## Co5Pd3Pb2Ge2 (Pmm2), at 4.5 GPa
PBE results
a: 4.247 angstrom
cell parameter along the b axis: 5.337 angstrom
unit-cell edge length c: 7.592 angstrom
crystal density: 11.33 g cm⁻³
average distance from each atom to its closest neighbor: 2.448 angstrom

## TaNbN2 (Imm2)
PBE results
a: 2.955 angstrom
cell parameter along the b axis: 5.780 angstrom
unit-cell edge length c: 5.117 angstrom
crystal density: 11.47 g cm⁻³
average distance from each atom to its closest neighbor: 2.233 angstrom

## Zr9Cr4Fe (P63/mmc)
PBE results
a: 8.709 angstrom
unit-cell edge length c: 8.003 angstrom

## Cu3In2AlO6 (C2/m)
PBEsol results
a: 11.58 angstrom
cell parameter along the b axis: 3.137 angstrom
unit-cell edge length c: 9.399 angstrom
crystal density: 6.048 g cm⁻³
average distance from each atom to its closest neighbor: 1.894 angstrom
interaxial angle β in the conventional cell: 119.1 deg

## HfO2 (P42/nmc)
PBEsol results
a: 3.552 angstrom
unit-cell edge length c: 5.131 angstrom
crystal density: 10.80 g cm⁻³
average distance from each atom to its closest neighbor: 2.058 angstrom
shortest bond length from O to its first coordination sphere: 2.058 angstrom
maximum first-shell O–neighbour separation r_max: 2.565 angstrom
experiment: HfO2 (phase not stated): density 10.108 g/cm³ (X-ray diffraction)

## Mg2SnBr6, sheet
PBEsol results
a: 3.917 angstrom
cell parameter along the b axis: 21.01 angstrom
average distance from each atom to its closest neighbor: 2.702 angstrom
thickness d from the bottommost to the topmost atom: 3.279 angstrom

## Na3BiSe3 (P213), at 2 GPa
PBE results
a: 8.788 angstrom
crystal density: 5.039 g cm⁻³
average distance from each atom to its closest neighbor: 2.848 angstrom
shortest bond length from Se to its first coordination sphere: 2.758 angstrom
maximum first-shell Se–neighbour separation r_max: 2.758 angstrom
volume change: -8.144 %

## TaWMo2N4 (P3m1)
PBEsol results
a: 2.850 angstrom
unit-cell edge length c: 22.87 angstrom
crystal density: 12.65 g cm⁻³
average distance from each atom to its closest neighbor: 2.172 angstrom
shortest bond length from Mo to its first coordination sphere: 2.155 angstrom
maximum first-shell Mo–neighbour separation r_max: 2.188 angstrom

## trichromium silicide (Fm-3m)
PBEsol results
a: 5.651 angstrom
crystal density: 6.776 g cm⁻³
average distance from each atom to its closest neighbor: 2.447 angstrom
shortest bond length from Cr to its first coordination sphere: 2.447 angstrom
maximum first-shell Cr–neighbour separation r_max: 2.447 angstrom
experiment: Cr3Si (cubic, Pm-3n): density 6.4 g/cm³ (298 K)

## WVS4 (P-6m2), -0.5% biaxial strain in the (0001) plane
PBE+D3(BJ) results
a: 3.133 angstrom
unit-cell edge length c: 11.88 angstrom
crystal density: 5.972 g cm⁻³
average distance from each atom to its closest neighbor: 2.370 angstrom
shortest bond length from S to its first coordination sphere: 2.339 angstrom
maximum first-shell S–neighbour separation r_max: 2.402 angstrom

## K4Mn2Pt7 (C2/m)
PBE results
a: 9.730 angstrom
cell parameter along the b axis: 5.680 angstrom
unit-cell edge length c: 10.81 angstrom
interaxial angle β in the conventional cell: 107.4 deg

## copper aluminum telluride (Amm2)
rev-vdW-DF2 results
a: 3.801 angstrom
cell parameter along the b axis: 3.791 angstrom
unit-cell edge length c: 13.97 angstrom
crystal density: 5.705 g cm⁻³
average distance from each atom to its closest neighbor: 2.711 angstrom
experiment: CuAlTe2 (chalcopyrite, I-42d): density 5.5 g/cm³

## Cd6SeSTe4 (P3), -2.4% uniaxial strain along [1-100]
r2SCAN results
a: 7.681 angstrom
unit-cell edge length c: 7.413 angstrom
crystal density: 5.585 g cm⁻³
average distance from each atom to its closest neighbor: 2.682 angstrom
shortest bond length from S to its first coordination sphere: 2.551 angstrom
maximum first-shell S–neighbour separation r_max: 2.595 angstrom

## Sn2CGe (R3m)
PBEsol results
a: 3.901 angstrom
unit-cell edge length c: 19.84 angstrom
crystal density: 6.139 g cm⁻³
average distance from each atom to its closest neighbor: 2.316 angstrom

## Ta3Mo3N4 (P4mm), +1% uniaxial strain along [110]
PBE results
a: 3.057 angstrom
unit-cell edge length c: 12.62 angstrom
crystal density: 12.49 g cm⁻³
average distance from each atom to its closest neighbor: 2.173 angstrom
shortest bond length from N to its first coordination sphere: 2.130 angstrom
maximum first-shell N–neighbour separation r_max: 2.269 angstrom

## 2H delafossite copper(I) aluminate, at 15 GPa
PBEsol results
a: 2.763 angstrom
unit-cell edge length c: 11.15 angstrom
crystal density: 5.519 g cm⁻³
average distance from each atom to its closest neighbor: 1.833 angstrom
shortest bond length from O to its first coordination sphere: 1.822 angstrom
maximum first-shell O–neighbour separation r_max: 1.865 angstrom
experiment: CuAlO2 (delafossite, 2H, P63/mmc) at ambient pressure: a = 2.863, c = 11.314 Å; CuAlO2 (rhombohedral, R-3m) at ambient pressure: density 5.104 g/cm³ (X-ray)

## Fe5Pt3Ni2 (P4/mmm), at 10 GPa
PBEsol results
a: 2.591 angstrom
unit-cell edge length c: 17.76 angstrom
crystal density: 13.68 g cm⁻³
average distance from each atom to its closest neighbor: 2.505 angstrom
shortest bond length from Fe to its first coordination sphere: 2.448 angstrom
maximum first-shell Fe–neighbour separation r_max: 2.623 angstrom

## CsB2C6 (Amm2)
PBE results
a: 6.139 angstrom
cell parameter along the b axis: 5.107 angstrom
unit-cell edge length c: 9.058 angstrom
crystal density: 2.650 g cm⁻³
average distance from each atom to its closest neighbor: 1.664 angstrom

## iron(III) oxyfluoride (Pmn21), -1.2% biaxial strain in the (001) plane
r2SCAN results
a: 2.977 angstrom
cell parameter along the b axis: 4.576 angstrom
unit-cell edge length c: 4.744 angstrom
crystal density: 4.669 g cm⁻³
average distance from each atom to its closest neighbor: 1.928 angstrom
shortest bond length from O to its first coordination sphere: 1.849 angstrom
experiment: unstrained FeOF (rutile, P42/mnm): density 4.58 g/cm³ (X-ray density, X-ray cell)

## niobium metal, at 8 GPa
PBEsol results
a: 3.224 angstrom
crystal density: 9.207 g cm⁻³
average distance from each atom to its closest neighbor: 2.792 angstrom
shortest bond length from Nb to its first coordination sphere: 2.792 angstrom
maximum first-shell Nb–neighbour separation r_max: 2.792 angstrom
volume change: -3.870 %
experiment: Nb (Im-3m) at ambient pressure: density 8.6 g/cm³ (wire); Nb (bcc, Im-3m) at ambient pressure: a = 3.301 Å (298 K)

## WMoSe2Te2 (Cm), -2.4% uniaxial strain along [010]
rev-vdW-DF2 results
a: 28.22 angstrom
cell parameter along the b axis: 3.335 angstrom
unit-cell edge length c: 5.926 angstrom
crystal density: 8.438 g cm⁻³
average distance from each atom to its closest neighbor: 2.600 angstrom
shortest bond length from Mo to its first coordination sphere: 2.536 angstrom

## aluminium nitride (F-43m), +1.5% uniaxial strain along [111]
PBE results
a: 4.419 angstrom
crystal density: 3.156 g cm⁻³
average distance from each atom to its closest neighbor: 1.910 angstrom
shortest bond length from Al to its first coordination sphere: 1.910 angstrom
maximum first-shell Al–neighbour separation r_max: 1.924 angstrom
strain averaged over the two transverse directions: -0.202 %
experiment: unstrained AlN (P63mc): density 3.3 g/cm³ (ceramic, AlN > 97%); unstrained AlN (zincblende, F-43m): a = 4.38 Å

## GaAlBN3 (P3m1)
PBE results
a: 2.995 angstrom
unit-cell edge length c: 7.324 angstrom
crystal density: 4.365 g cm⁻³
average distance from each atom to its closest neighbor: 1.739 angstrom

## MgTaNbO6 (P42nm)
PBEsol results
a: 4.726 angstrom
unit-cell edge length c: 9.165 angstrom
crystal density: 6.395 g cm⁻³
average distance from each atom to its closest neighbor: 1.988 angstrom

## Pt2Ni2GeSi3 (Pm)
PBE results
a: 5.388 angstrom
cell parameter along the b axis: 3.532 angstrom
unit-cell edge length c: 5.980 angstrom
crystal density: 9.696 g cm⁻³
average distance from each atom to its closest neighbor: 2.371 angstrom
interaxial angle β in the conventional cell: 90.24 deg

## Cr2PAs (P-6m2), at 1.5 GPa
PBE results
a: 3.500 angstrom
unit-cell edge length c: 5.546 angstrom
crystal density: 5.923 g cm⁻³
average distance from each atom to its closest neighbor: 2.432 angstrom
shortest bond length from As to its first coordination sphere: 2.491 angstrom
maximum first-shell As–neighbour separation r_max: 2.491 angstrom

## PtAu (R-3m)
PBEsol results
a: 2.817 angstrom
unit-cell edge length c: 14.05 angstrom
crystal density: 20.22 g cm⁻³
average distance from each atom to its closest neighbor: 2.817 angstrom
shortest bond length from Au to its first coordination sphere: 2.817 angstrom
maximum first-shell Au–neighbour separation r_max: 2.851 angstrom

## tantalum metal (Im-3m)
r2SCAN results
a: 3.308 angstrom
crystal density: 16.60 g cm⁻³
average distance from each atom to its closest neighbor: 2.865 angstrom
experiment: a = 3.303 Å (293 K, X-ray diffraction), density 16.654 g/cm³ (given as specific gravity)

## PtCu3Al4 (P4/mmm), +1.5% biaxial strain in the (001) plane
PBEsol results
a: 3.139 angstrom
unit-cell edge length c: 11.06 angstrom
crystal density: 7.523 g cm⁻³
average distance from each atom to its closest neighbor: 2.605 angstrom
shortest bond length from Pt to its first coordination sphere: 2.640 angstrom
maximum first-shell Pt–neighbour separation r_max: 3.139 angstrom

## GaAlN2 (Pmn21)
PBEsol results
a: 3.146 angstrom
cell parameter along the b axis: 5.447 angstrom
unit-cell edge length c: 5.093 angstrom
crystal density: 4.746 g cm⁻³
average distance from each atom to its closest neighbor: 1.902 angstrom
shortest distance between gallium and a neighbouring atom: 1.936 angstrom

## magnesium telluride (Fm-3m), +1% uniaxial strain along [111]
PBE+D3(BJ) results
a: 5.884 angstrom
crystal density: 4.954 g cm⁻³
average distance from each atom to its closest neighbor: 2.942 angstrom
shortest bond length from Te to its first coordination sphere: 2.942 angstrom
maximum first-shell Te–neighbour separation r_max: 2.942 angstrom
strain averaged over the two transverse directions: -0.241 %
experiment: unstrained MgTe (wurtzite, P63mc): density 3.85 g/cm³

## La3YMn4Ge4 (P4mm)
PBE results
a: 4.193 angstrom
unit-cell edge length c: 14.72 angstrom